Calculated properties

Calculations on the (110) face of orthorhombic GaAl2As3 (space group Cmc21) (12.0 Å thick) with DFT-HSE06 yield a nearest-neighbor distance averaged over all atoms of 2.433 Å, a slab thickness between the outermost nuclei of 10.42 Å and a separation of the closest pair of atoms of 2.400 Å.

With DFT-r2SCAN, we obtain for the (110) face of cubic CuInSn (space group F-43m) (13.4 Å thick) a WF of 4.33 eV.